[LDA] Mg2Si in Fm-3m, Nb substituting for Mg, 2.5% Nb (remark: doubtful: the moment doesn't fit the electron count, so bands are partly filled on this k-mesh): net spin magnetization integrated over the cell = 1.266 μ_B, maximum spin magnetic moment on a single atom = 0.591 μ_B
[BEEF-vdW] silica in P1, Fe(i)^0 defect, 48 atoms/cell: net spin magnetization integrated over the cell = 4 μ_B, maximum spin magnetic moment on a single atom = 3.406 μ_B
[rVV10] CrSeBr in P3m1, neutral Cr vacancy, 27-atom cell: net spin magnetization integrated over the cell = 21 μ_B, maximum spin magnetic moment on a single atom = 2.973 μ_B
[MS-PBEl] ordered CaSe0.5Te0.5 in P4/mmm, As(Se) defect, 25% As doping: net spin magnetization integrated over the cell = 0.947 μ_B
[GGA-PBEsol] Ca3Lu4O9 in R3, V(Lu)^0 defect (site 1 of 4), 32 atoms/cell: net spin magnetization integrated over the cell = 3 μ_B, maximum spin magnetic moment on a single atom = 0.371 μ_B
[GGA-PBEsol] kagome-staircase nickel orthovanadate, Hf(V) defect, 1 out of 4: net spin magnetization integrated over the cell = 11 μ_B, maximum spin magnetic moment on a single atom = 1.476 μ_B
[HSE] Sr2ZrSnO6 in P21/c, Bi(Sn) defect, 1 out of 4 (remark: doubtful): net spin magnetization integrated over the cell = 0.500 μ_B, maximum spin magnetic moment on a single atom = 0.092 μ_B
[GGA-PBEsol] La3CrAlS7 in P63, S(i)^0 defect, 24 atoms/cell (remark: doubtful: the moment doesn't fit the electron count, so bands are partly filled on this k-mesh): net spin magnetization integrated over the cell = 6.5 μ_B, maximum spin magnetic moment on a single atom = 2.698 μ_B
[TM] RbAuCl4 in C2/c, S substituting for Cl (4-fold site), 1 in 24: net spin magnetization integrated over the cell = 1 μ_B, maximum spin magnetic moment on a single atom = 0.515 μ_B
[mBEEF] AgVF6 in C2/m, Vac(V)^0 defect, 32 atoms/cell: net spin magnetization integrated over the cell = 3 μ_B, maximum spin magnetic moment on a single atom = 0.523 μ_B
[GGA-PBEsol] SrAg6F8 in R-3, O substituting for F (7-fold site), 1 in 24: net spin magnetization integrated over the cell = 1 μ_B, maximum spin magnetic moment on a single atom = 0.240 μ_B
[revTPSS] K7TaAs4 in Pmn21, V(As)^0 defect (6-fold site), 24 atoms/cell: net spin magnetization integrated over the cell = 1 μ_B, maximum spin magnetic moment on a single atom = 0.187 μ_B
[r²SCAN+rVV10] PbN3Cl in P21/m, V(N)^0 defect (site 1 of 3), 40 atoms/cell: net spin magnetization integrated over the cell = 1 μ_B, maximum spin magnetic moment on a single atom = 0.151 μ_B
[r²SCAN+rVV10] FeTeSe in P2/m, V(Se)^0 defect, 24 atoms/cell (remark: doubtful: the moment doesn't fit the electron count, so bands are partly filled on this k-mesh): net spin magnetization integrated over the cell = 5.665 μ_B, maximum spin magnetic moment on a single atom = 2.509 μ_B
[PBEsol+U] 2H-BaNiO3 in P63/mmc, Au substituting for Ni, 1 in 6: net spin magnetization integrated over the cell = 1 μ_B, maximum spin magnetic moment on a single atom = 0.785 μ_B
[r²SCAN] quadruple perovskite YMn3Al4O12, Cd(Mn) defect, 1 out of 6 (remark: not the ground state; doubtful: the moment doesn't fit the electron count, so bands are partly filled on this k-mesh): net spin magnetization integrated over the cell = 19.71 μ_B, maximum spin magnetic moment on a single atom = 3.775 μ_B